compound	symmetry	case	method	remark	result	observed
CsBrF6 (cesium hexafluorobromate(V))	R-3m	(11-20) surface plane, 14.4 Å film	r²SCAN-L	-	ionization potential 7.88 eV	-
Sr2GeO4	P21/c	B substituting for Ge, 1 in 4	DFT (r2SCAN)	-	net spin moment of the cell 1 μB; largest spin moment on one atom 0.499 μB	-
alpha-manganous sulfide	-	-	DFT (r2SCAN)	-	density of states within about 0.4 eV of the Fermi level 0.154 states/eV per atom; spin polarisation near the Fermi level 56.02 %; shear modulus (Hill average) 45.36 GPa; Young's modulus (Hill average) 113.5 GPa; elastic constant C11 131.5 GPa; elastic constant C12 48.15 GPa	C11 143 GPa (NaCl structure), C12 74 GPa (NaCl structure)
HfPd9Zn2	P4/mmm	substitutional Fe on the Pd site (site 3 of 4), 1 in 18	r²SCAN+rVV10	-	density of states within about 0.4 eV of the Fermi level 0.589 states/eV per atom; spin polarisation near the Fermi level -11.05 %; net spin moment of the cell 4.951 μB; largest spin moment on one atom 3.539 μB	-
L12 ZrAl3	Pm-3m	(111) surface, 4.7 Å film	DFT-PBEsol	doubtful	work function 4.32 eV	ZrAl3 (phase not stated): work function 3.31 eV (1400 K, approximate)
Cd6S5Se	C2	neutral S vacancy (site 1 of 3), 36-atom cell	DFT (r2SCAN)	-	mean outward shift of the defect site's first shell of neighbours -0.280 Å; largest shift of a host atom 0.611 Å	-
Ag2CdHg3Al2S8	C2	-	DFT (LDA)	doubtful: it includes the strain energy of another functional's geometry	formation energy -0.58 eV per atom	-
La2RuAgC	P4/mmm	substitutional Mg on the Ag site, 1 in 6	DFT-PBEsol	-	substitution energy 0.34 eV	-